## amorphous Al2O3 with 7.2 OH per nm², reaction O-H* + MoO2Cl2 → O-MoO2Cl* + HCl at a full inhibitor layer of 1,2-ethanedithiol (bound by ethanedithiol + OH* → C2H5S2* + H2O; 2.7 per nm²), 1.11 nm² cell
r2SCAN+rVV10 results
remark: one patch of a glass that a learned potential made; the slab has a lower form
reacting H-Cl distance at the transition state: 1.42 Å
reacting Mo-O distance at the transition state: 1.92 Å
reacting O-H distance at the transition state: 1.46 Å
reacting Mo-Cl distance at the transition state: 2.74 Å

## methyl-terminated amorphous SiO₂ with residual OH (2.8 Si-CH₃ and 1.4 OH per nm²), a model of SiOCH, reaction O-H* + HfCl4 → O-HfCl3* + HCl at a full inhibitor layer of (dimethylamino)trimethylsilane (bound by SiMe3(NMe2) + H* → SiC3H9* + C2H7N; 0.7 per nm²), 1.45 nm² of surface per supercell
r2SCAN+rVV10 results
remark: one patch of a glass that a learned potential made; the slab may have a lower form
reacting H-Cl distance at the transition state: 1.43 Å
reacting Hf-O distance at the transition state: 2.02 Å
reacting O-H distance at the transition state: 1.40 Å
reacting Hf-Cl distance at the transition state: 2.79 Å